DFT results

[r²SCAN+rVV10] HfO2 (101) (tetragonal zirconia type) with a Pd (111) overlayer: interfacial distance = 2.03 Å
[r²SCAN] Ir3Tl on amorphous SiO2 (remark: a learned potential made the glass): effective work function = 4.287 eV, work function of the separated electrode = 4.153 eV, work of separation with slabs frozen at the interface geometry = 0.254 J m-2
[r²SCAN+rVV10] AlSb (110)/YNiSb (110): separation work = 1.86 J m-2, d_min (film–substrate) = 2.70 Å, interfacial dipole = 0.54 eV
[r²SCAN+rVV10] YB2 (10-11)/K2PdCl4 (001): d_min (film–substrate) = 2.16 Å, interfacial dipole = 0.78 eV
[r²SCAN with HSE06 band edges] AlGaN2 (000-1)/Mg3La interface (remark: this method failed its lab check): Schottky barrier Φn = 1.45 eV, Schottky barrier Φp = 2.73 eV
[HSE] ZnSiAs2 (100)/Si3Ge (110) [diamond structure (100)] heterojunction, fit 3 (remark: not checked against measurements): valence band offset ΔEv (positive if lower in Si3Ge) = 0.05 eV, conduction band offset ΔEc (positive if lower in Si3Ge) = 0.91 eV
[r²SCAN] Mg in place of Al, Ga or In at the interface of In0.5Al0.5P on In0.5Ga0.5P(001), 1.55×10¹⁴ per cm²: energy of the Al-site substitutional defect in the first atomic layer on the In0.5Al0.5P side, relative to the primary interface site = 0.06 eV, ΔE (substituting for In in bulk In0.5Al0.5P, relative to the main interface site) = 0.22 eV, ΔE (substituting for Al in bulk In0.5Al0.5P, relative to the main interface site) = 0.12 eV
[r²SCAN with HSE06 band edges] CdTe (110)/PdSb2 interface (remark: this method failed its lab check): Schottky barrier Φn = 0.58 eV, Schottky barrier Φp = 0.66 eV
[r²SCAN with HSE06 band edges] Cd3Y on amorphous Al2O3 (remark: a learned potential made the glass; doubtful): Schottky barrier Φp = 4.694 eV
[r²SCAN+rVV10 with dielectric-dependent hybrid r²SCAN band edges] I-42d CuAlS2(103) on I-42d CuBSe2(103) (remark: not checked against measurements): valence band offset ΔEv (positive if lower in CuBSe2) = -1.04 eV, conduction band offset ΔEc (positive if lower in CuBSe2) = 0.03 eV
[r²SCAN+rVV10 with HSE06 band edges] tetragonal ZrO2 (100)/tetragonal GeO2 (100) heterojunction: valence band offset ΔEv (positive if lower in GeO2) = 2.58 eV, conduction band offset ΔEc (positive if lower in GeO2) = 4.52 eV
[HSE] SrF2 (strontium fluoride) [Fm-3m]: calculated fundamental gap including SOC = 9.06 eV
[r²SCAN+rVV10] Fm-3m NiSi2(111) on P63/mmc Zr3Al3C5(0001): separation work = 2.46 J m-2, d_min (film–substrate) = 2.49 Å, work function difference (NiSi2 minus Zr3Al3C5) = 1.94 eV
[r²SCAN+rVV10 with HSE06 band edges] P-1 In4Sn3O12(001) on I4122 CdAs2(100): valence band offset ΔEv (positive if lower in CdAs2) = -2.89 eV, conduction band offset ΔEc (positive if lower in CdAs2) = -1.02 eV
[r²SCAN with HSE06 band edges] InP (110)/Be interface (remark: this method failed a lab check: a barrier's change between two contacts on one III–V crystal; this method failed a lab check: a barrier's change between two nitrides or other such compounds on Si or Ge): Schottky barrier Φn = -0.08 eV, Schottky barrier Φp = 1.42 eV
[r²SCAN] interstitial hydrogen atom at the interface of Al0.25Ga0.75As grown on (001)-oriented GaAs, areal density 1.56 × 10¹⁴ cm⁻²: segregation energy from bulk GaAs = -0.05 eV, segregation energy from bulk Al0.25Ga0.75As = 0.00 eV, partition energy in Al0.25Ga0.75As relative to GaAs = -0.05 eV